Relaxed structures from a DFT study of Co on Si's site at the 30° Shockley partial in Si (Fd-3m)

They can include metastable forms and reference structures, such as a clean host or a free molecule. Learned potentials proposed many of the starting structures, and made any amorphous part.

The defect in the dipole's cell (CoSi575, charge +1), relaxed in r2SCAN:
576
Lattice="20.5541 -18.8822 0.9265 19.5229 18.8822 -0.7957 0 0 15.3992" pbc="T T T"
Si 11.991 9.033 -0.315
Si 27.573 9.814 -0.268
Si 25.386 6.673 -0.164
Si 25.364 9.021 -0.181
Si 14.224 9.832 -0.214
Si 14.241 12.208 -0.208
Si 16.554 3.535 -0.077
Si 23.233 3.53 -0.054
Si 16.5 5.892 -0.148
Si 23.176 5.884 -0.116
Si 18.726 6.671 -0.118
Si 18.704 9.029 -0.14
Si 20.929 9.808 -0.134
Si 20.936 12.166 -0.112
Si 16.488 12.967 -0.132
Si 23.156 12.95 -0.137
Si 16.537 15.328 -0.07
Si 23.191 15.307 -0.073
Si 21.024 2.743 -0.033
Si 18.782 16.113 -0.037
Si 12.384 -0.409 0.146
Si 18.93 -0.395 0.092
Si 14.558 0.392 0.076
Si 21.141 0.388 0.078
Si 19.055 -2.749 0.189
Si 12.425 -2.777 0.268
Si 25.76 -2.75 0.28
Si 28.089 -6.662 0.417
Si 10.29 -6.035 0.434
Si 10.285 -3.726 0.436
Si 30.322 -5.84 0.518
Si 30.332 -3.451 0.471
Si 8.051 -6.733 0.552
Si 5.876 -2.773 0.665
Si 32.592 -2.7 0.814
Si 5.951 -0.392 0.839
Si 3.785 0.412 0.926
Si 39.495 -0.398 1.027
Si 37.283 0.403 1.052
Si 32.779 -0.35 1.215
Si 4.062 2.765 1.157
Si 6.331 3.531 1.24
Si 6.376 5.896 1.321
Si 33.103 3.611 1.423
Si 33.129 5.947 1.477
Si 8.626 6.648 1.523
Si 28.705 6.705 1.611
Si 28.691 9.046 1.631
Si 10.875 9.841 1.585
Si 9.186 -0.622 1.716
Si 10.951 2.696 1.684
Si 30.897 2.871 1.664
Si 13.136 5.883 1.685
Si 15.352 9.042 1.726
Si 13.176 3.519 1.768
Si 26.544 3.55 1.816
Si 19.844 5.884 1.818
Si 26.505 5.9 1.754
Si 15.365 6.677 1.758
Si 22.063 6.666 1.81
Si 22.037 9.02 1.789
Si 17.585 9.816 1.778
Si 24.254 9.801 1.753
Si 17.599 12.178 1.797
Si 24.253 12.151 1.773
Si 19.83 12.958 1.818
Si 17.684 2.748 1.873
Si 24.35 2.747 1.877
Si 19.903 3.528 1.882
Si 19.878 15.316 1.882
Si 22.105 16.109 1.87
Si 15.608 -0.397 2.05
Si 22.275 -0.399 2.008
Si 28.813 -0.382 2.018
Si 11.248 0.369 2.041
Si 17.817 0.394 2.017
Si 24.476 0.393 1.989
Si 17.948 -16.119 2.079
Si 20.176 -15.323 2.066
Si 20.233 -12.965 2.146
Si 20.182 -3.534 2.125
Si 15.731 -2.752 2.134
Si 22.401 -2.752 2.136
Si 15.818 -12.158 2.2
Si 22.464 -12.181 2.166
Si 15.822 -9.809 2.229
Si 22.485 -9.82 2.2
Si 18.038 -9.026 2.194
Si 18.017 -6.672 2.184
Si 24.708 -6.68 2.233
Si 13.573 -5.906 2.243
Si 20.235 -5.889 2.178
Si 13.53 -3.551 2.195
Si 26.903 -3.531 2.243
Si 11.389 -9.068 2.346
Si 24.717 -9.042 2.25
Si 26.939 -5.894 2.315
Si 9.17 -2.882 2.326
Si 29.125 -2.709 2.326
Si 30.878 0.612 2.279
Si 29.2 -9.852 2.409
Si 11.377 -6.729 2.37
Si 31.449 -6.659 2.471
Si 6.943 -5.959 2.495
Si 6.96 -3.619 2.542
Si 33.696 -5.898 2.649
Si 33.742 -3.534 2.715
Si 7.251 0.366 2.693
Si 36.007 -2.768 2.798
Si 2.702 -0.402 2.835
Si 0.505 0.402 2.872
Si 36.273 -0.412 2.999
Si 34.109 0.394 3.061
Si 7.476 2.706 3.15
Si 34.196 2.769 3.291
Si 32.028 6.721 3.421
Si 9.747 3.433 3.539
Si 9.752 5.825 3.481
Si 11.991 9.031 3.537
Si 29.793 3.719 3.553
Si 29.79 6.026 3.552
Si 11.987 6.65 3.583
Si 14.23 9.814 3.645
Si 27.585 9.808 3.584
Si 14.32 2.739 3.735
Si 27.656 2.772 3.74
Si 16.493 5.893 3.703
Si 23.184 5.886 3.736
Si 18.721 6.67 3.733
Si 25.395 6.678 3.686
Si 18.702 9.03 3.709
Si 25.369 9.028 3.67
Si 20.928 9.811 3.715
Si 14.253 12.182 3.659
Si 20.939 12.17 3.736
Si 16.493 12.956 3.728
Si 23.163 12.954 3.711
Si 21.031 2.745 3.819
Si 16.546 3.532 3.775
Si 23.239 3.531 3.799
Si 16.549 15.316 3.797
Si 23.209 15.313 3.772
Si 18.787 16.108 3.824
Si 18.966 -0.391 3.94
Si 21.174 0.392 3.932
Si 27.702 0.407 3.914
Si 21.27 -16.115 3.983
Si 16.879 -15.311 4.03
Si 23.512 -15.322 4.013
Si 19.063 -2.747 4.04
Si 25.534 -0.398 3.958
Si 14.449 0.389 3.958
Si 16.917 -12.955 4.106
Si 23.574 -12.962 4.094
Si 19.136 -12.171 4.081
Si 19.146 -9.813 4.115
Si 21.37 -9.032 4.122
Si 21.353 -6.674 4.111
Si 16.907 -5.889 4.11
Si 23.579 -5.897 4.143
Si 16.854 -3.536 4.06
Si 23.53 -3.54 4.083
Si 12.418 -2.773 4.125
Si 25.75 -2.747 4.13
Si 12.232 -0.426 4.051
Si 25.816 -12.188 4.163
Si 12.51 -9.83 4.245
Si 25.843 -9.82 4.188
Si 14.715 -9.026 4.164
Si 14.696 -6.677 4.158
Si 28.084 -9.041 4.307
Si 28.093 -6.661 4.263
Si 10.246 -5.914 4.291
Si 10.226 -3.553 4.299
Si 30.345 -3.453 4.304
Si 8.047 -6.727 4.405
Si 30.331 -5.841 4.359
Si 5.915 -2.795 4.509
Si 32.632 -2.735 4.637
Si 6.122 -0.43 4.629
Si 3.909 0.392 4.731
Si 30.944 0.61 4.734
Si 39.501 -0.406 4.926
Si 33.003 -0.403 4.968
Si 37.316 0.402 4.973
Si 4.078 2.755 4.997
Si 6.342 3.519 5.074
Si 33.139 3.619 5.24
Si 6.383 5.888 5.162
Si 33.144 5.955 5.319
Si 30.942 2.865 5.375
Si 8.63 6.646 5.368
Si 10.873 9.843 5.435
Si 10.923 2.682 5.549
Si 13.126 5.872 5.539
Si 28.701 6.727 5.514
Si 28.691 9.061 5.508
Si 13.16 3.504 5.623
Si 26.504 5.903 5.61
Si 15.359 6.667 5.614
Si 15.351 9.033 5.586
Si 22.036 9.021 5.638
Si 17.586 9.809 5.631
Si 24.252 9.802 5.602
Si 24.247 12.15 5.627
Si 24.354 2.746 5.735
Si 17.687 2.751 5.72
Si 19.903 3.531 5.73
Si 26.551 3.55 5.662
Si 19.845 5.887 5.666
Si 22.063 6.666 5.658
Si 17.605 12.17 5.653
Si 19.835 12.955 5.669
Si 19.889 15.313 5.735
Si 22.117 16.109 5.717
Si 29.016 -0.35 5.755
Si 17.841 0.398 5.845
Si 17.958 -16.113 5.938
Si 20.183 -15.315 5.923
Si 15.642 -0.396 5.86
Si 22.273 -0.397 5.891
Si 24.477 0.394 5.886
Si 20.237 -12.957 6
Si 15.83 -12.15 6.045
Si 22.467 -12.172 6.02
Si 18.042 -9.022 6.046
Si 18.018 -6.668 6.039
Si 20.236 -5.887 6.031
Si 13.537 -3.552 6.045
Si 20.183 -3.531 5.978
Si 15.737 -2.751 5.978
Si 22.401 -2.752 5.991
Si 11.092 0.35 5.99
Si 15.826 -9.801 6.08
Si 22.489 -9.811 6.051
Si 24.723 -9.032 6.102
Si 24.719 -6.668 6.082
Si 13.579 -5.905 6.087
Si 26.926 -3.511 6.083
Si 11.39 -9.063 6.174
Si 11.381 -6.727 6.173
Si 26.953 -5.879 6.159
Si 29.161 -2.689 6.157
Si 29.201 -9.854 6.257
Si 31.445 -6.656 6.323
Si 9.143 -2.873 6.304
Si 6.939 -5.966 6.356
Si 6.943 -3.626 6.423
Si 33.694 -5.906 6.504
Si 33.742 -3.544 6.57
Si 2.769 -0.403 6.647
Si 7.086 0.395 6.644
Si 36 -2.767 6.654
Si 0.574 0.401 6.707
Si 36.2 -0.404 6.883
Si 34.017 0.432 6.939
Si 9.139 -0.619 6.957
Si 7.446 2.724 7.02
Si 34.175 2.789 7.144
Si 9.744 5.831 7.335
Si 32.038 6.724 7.266
Si 9.731 3.443 7.395
Si 29.867 3.557 7.372
Si 29.841 5.911 7.391
Si 11.983 6.652 7.434
Si 11.99 9.033 7.387
Si 27.575 9.81 7.448
Si 25.386 6.678 7.535
Si 25.363 9.025 7.519
Si 14.227 9.822 7.5
Si 14.247 12.193 7.52
Si 14.332 2.739 7.582
Si 27.679 2.775 7.583
Si 16.552 3.536 7.625
Si 23.233 3.53 7.647
Si 16.498 5.894 7.554
Si 23.177 5.884 7.587
Si 18.725 6.671 7.583
Si 18.704 9.03 7.562
Si 20.928 9.809 7.567
Si 20.935 12.167 7.591
Si 16.493 12.958 7.577
Si 23.156 12.951 7.565
Si 16.549 15.317 7.65
Si 23.19 15.308 7.63
Si 27.92 0.438 7.719
Si 21.025 2.744 7.669
Si 18.792 16.109 7.673
Si 21.285 -16.114 7.832
Si 12.381 -0.41 7.845
Si 18.938 -0.392 7.804
Si 25.693 -0.389 7.791
Si 14.554 0.392 7.777
Si 21.153 0.39 7.798
Si 16.871 -15.311 7.883
Si 23.526 -15.323 7.856
Si 23.58 -12.963 7.94
Si 19.136 -12.169 7.933
Si 16.848 -3.532 7.913
Si 23.546 -3.528 7.93
Si 19.059 -2.746 7.893
Si 16.915 -12.954 7.957
Si 25.823 -12.192 8.008
Si 19.15 -9.811 7.966
Si 25.846 -9.822 8.036
Si 14.712 -9.028 8.015
Si 21.375 -9.028 7.973
Si 14.687 -6.678 8.011
Si 21.362 -6.668 7.961
Si 16.899 -5.887 7.963
Si 23.59 -5.888 7.991
Si 12.424 -2.777 7.969
Si 25.776 -2.744 7.976
Si 12.498 -9.813 8.094
Si 28.092 -6.66 8.112
Si 10.289 -6.034 8.136
Si 10.284 -3.725 8.136
Si 28.085 -9.041 8.155
Si 30.325 -5.833 8.212
Si 30.335 -3.44 8.156
Si 8.052 -6.736 8.26
Si 5.875 -2.774 8.367
Si 32.619 -2.741 8.486
Si 5.948 -0.392 8.543
Si 3.781 0.411 8.633
Si 32.945 -0.414 8.837
Si 39.54 -0.405 8.756
Si 37.347 0.399 8.804
Si 4.061 2.765 8.859
Si 6.33 3.531 8.941
Si 6.376 5.896 9.021
Si 33.137 3.619 9.113
Si 33.143 5.954 9.17
Si 8.625 6.649 9.223
Si 30.943 2.853 9.324
Si 28.722 6.68 9.338
Si 28.7 9.029 9.348
Si 10.873 9.846 9.285
Si 9.184 -0.622 9.414
Si 10.95 2.696 9.383
Si 13.135 5.883 9.385
Si 26.509 5.905 9.448
Si 15.352 9.039 9.437
Si 13.174 3.519 9.468
Si 26.547 3.558 9.497
Si 19.843 5.885 9.518
Si 15.365 6.675 9.463
Si 22.061 6.666 9.51
Si 22.037 9.02 9.49
Si 17.585 9.815 9.483
Si 24.254 9.801 9.454
Si 17.6 12.176 9.507
Si 24.253 12.151 9.474
Si 19.831 12.957 9.523
Si 17.683 2.748 9.573
Si 24.36 2.745 9.573
Si 19.902 3.529 9.582
Si 19.88 15.315 9.593
Si 22.106 16.109 9.576
Si 22.326 -0.393 9.719
Si 11.245 0.369 9.741
Si 17.811 0.394 9.718
Si 24.554 0.395 9.706
Si 17.959 -16.115 9.787
Si 20.185 -15.319 9.77
Si 20.239 -12.96 9.85
Si 20.192 -3.528 9.825
Si 15.729 -2.752 9.835
Si 22.415 -2.748 9.838
Si 15.603 -0.397 9.75
Si 28.964 -0.37 9.754
Si 31.095 0.584 9.813
Si 15.83 -12.152 9.899
Si 22.469 -12.177 9.868
Si 15.827 -9.803 9.929
Si 22.489 -9.815 9.901
Si 18.043 -9.021 9.894
Si 18.023 -6.667 9.885
Si 24.716 -6.673 9.932
Si 13.573 -5.906 9.945
Si 20.242 -5.884 9.878
Si 13.529 -3.552 9.896
Si 26.92 -3.525 9.936
Si 11.391 -9.068 10.05
Si 24.722 -9.037 9.95
Si 26.948 -5.89 10.012
Si 9.169 -2.882 10.027
Si 29.148 -2.715 10.034
Si 29.2 -9.849 10.109
Si 11.377 -6.729 10.072
Si 31.444 -6.652 10.174
Si 6.943 -5.958 10.199
Si 6.961 -3.618 10.243
Si 33.684 -5.877 10.364
Si 33.714 -3.503 10.441
Si 7.252 0.367 10.393
Si 35.993 -2.765 10.503
Si 2.708 -0.404 10.552
Si 0.514 0.401 10.602
Si 36.258 -0.412 10.721
Si 34.076 0.38 10.794
Si 7.476 2.707 10.85
Si 34.19 2.754 10.993
Si 32.033 6.705 11.12
Si 9.747 3.435 11.239
Si 9.752 5.826 11.181
Si 11.989 9.034 11.237
Si 29.84 3.603 11.274
Si 29.821 5.948 11.27
Si 11.986 6.652 11.283
Si 14.224 9.826 11.349
Si 27.587 9.803 11.288
Si 14.319 2.739 11.434
Si 27.651 2.801 11.424
Si 16.493 5.889 11.404
Si 23.185 5.884 11.433
Si 18.72 6.669 11.433
Si 25.397 6.674 11.384
Si 18.703 9.028 11.41
Si 25.37 9.025 11.369
Si 20.928 9.81 11.416
Si 14.24 12.199 11.367
Si 20.941 12.169 11.438
Si 16.484 12.965 11.431
Si 23.164 12.953 11.412
Si 21.034 2.744 11.516
Si 16.545 3.53 11.476
Si 23.243 3.529 11.494
Si 16.531 15.326 11.505
Si 23.212 15.312 11.474
Si 18.774 16.109 11.528
Si 18.969 -0.393 11.633
Si 21.178 0.391 11.62
Si 21.27 -16.114 11.69
Si 16.871 -15.314 11.732
Si 23.513 -15.322 11.716
Si 19.064 -2.748 11.738
Si 25.654 -0.392 11.682
Si 14.444 0.388 11.656
Si 27.861 0.466 11.654
Si 16.915 -12.96 11.808
Si 23.574 -12.962 11.796
Si 19.135 -12.17 11.783
Si 19.148 -9.812 11.816
Si 21.373 -9.028 11.823
Si 21.361 -6.668 11.812
Si 16.905 -5.892 11.81
Si 23.59 -5.888 11.843
Si 16.853 -3.538 11.759
Si 23.548 -3.527 11.784
Si 12.417 -2.773 11.825
Si 25.783 -2.745 11.835
Si 12.229 -0.427 11.75
Si 25.816 -12.188 11.864
Si 12.508 -9.842 11.945
Si 25.842 -9.821 11.889
Si 14.713 -9.034 11.865
Si 14.694 -6.683 11.858
Si 28.08 -9.043 12.008
Si 28.087 -6.665 11.965
Si 10.246 -5.915 11.992
Si 10.226 -3.553 11.999
Si 30.326 -3.468 12.015
Si 8.048 -6.73 12.106
Si 30.317 -5.849 12.066
Co 30.433 0.688 12.051
Si 5.916 -2.792 12.209
Si 32.541 -2.609 12.312
Si 6.129 -0.429 12.331
Si 3.918 0.393 12.437
Si 32.526 -0.17 12.499
Si 39.468 -0.405 12.642
Si 37.269 0.403 12.698
Si 4.081 2.756 12.698
Si 6.344 3.521 12.775
Si 33.067 3.54 12.944
Si 6.384 5.889 12.862
Si 33.108 5.899 13.02
Si 30.903 2.604 13.123
Si 8.63 6.647 13.068
Si 10.873 9.845 13.136
Si 10.924 2.682 13.248
Si 13.126 5.873 13.238
Si 28.711 6.696 13.208
Si 28.695 9.04 13.202
Si 13.16 3.504 13.322
Si 26.504 5.898 13.308
Si 15.359 6.667 13.312
Si 15.351 9.033 13.282
Si 22.037 9.019 13.337
Si 17.585 9.811 13.33
Si 24.253 9.799 13.302
Si 24.249 12.148 13.326
Si 17.603 12.172 13.349
Si 17.688 2.748 13.417
Si 24.354 2.746 13.429
Si 19.905 3.53 13.427
Si 26.551 3.547 13.369
Si 19.846 5.885 13.364
Si 22.064 6.665 13.355
Si 19.834 12.956 13.368
Si 19.886 15.314 13.432
Si 22.116 16.109 13.415
Si 17.837 0.395 13.536
Si 17.943 -16.114 13.644
Si 20.173 -15.316 13.626
Si 15.639 -0.398 13.554
Si 22.276 -0.401 13.569
Si 29.142 -0.279 13.619
Si 24.483 0.393 13.562
Si 20.234 -12.958 13.702
Si 15.801 -12.185 13.746
Si 22.465 -12.171 13.72
Si 18.03 -9.036 13.745
Si 18.013 -6.679 13.737
Si 20.232 -5.893 13.729
Si 13.536 -3.555 13.743
Si 20.182 -3.536 13.675
Si 15.735 -2.753 13.676
Si 22.402 -2.754 13.687
Si 11.095 0.351 13.691
Si 15.811 -9.827 13.779
Si 22.49 -9.809 13.752
Si 24.725 -9.028 13.802
Si 24.724 -6.66 13.784
Si 13.578 -5.909 13.786
Si 26.941 -3.493 13.797
Si 11.39 -9.071 13.872
Si 11.38 -6.733 13.871
Si 26.962 -5.869 13.864
Si 29.185 -2.66 13.878
Si 29.201 -9.852 13.958
Si 31.438 -6.655 14.024
Si 9.145 -2.872 14.004
Si 6.938 -5.961 14.052
Si 6.944 -3.623 14.121
Si 33.667 -5.847 14.189
Si 33.684 -3.457 14.246
Si 35.957 -2.742 14.347
Si 2.766 -0.403 14.345
Si 7.093 0.396 14.344
Si 0.569 0.401 14.404
Si 36.013 -0.37 14.55
Si 33.747 0.447 14.578
Si 9.144 -0.619 14.659
Si 7.448 2.726 14.72
Si 34.133 2.774 14.856
Si 9.746 5.832 15.035
Si 32.024 6.703 14.966
Si 9.733 3.444 15.095
Si 29.856 3.503 15.075
Si 29.833 5.875 15.089
Si 11.984 6.652 15.133
Si 14.334 2.739 15.281
Si 27.657 2.762 15.297
Si 27.82 0.415 15.427
Si 21.282 -16.115 15.53
Si 25.618 -0.402 15.486
Si 16.84 -15.324 15.585
Si 23.523 -15.323 15.555
Si 23.579 -12.963 15.639
Si 19.123 -12.177 15.632
Si 16.845 -3.536 15.61
Si 23.534 -3.538 15.631
Si 16.899 -12.967 15.658
Si 25.822 -12.193 15.707
Si 19.143 -9.819 15.665
Si 25.845 -9.824 15.736
Si 14.705 -9.039 15.713
Si 21.367 -9.034 15.672
Si 14.683 -6.686 15.709
Si 21.355 -6.676 15.66
Si 16.895 -5.892 15.66
Si 23.582 -5.895 15.692
Si 12.492 -9.829 15.792
Si 28.083 -9.042 15.856
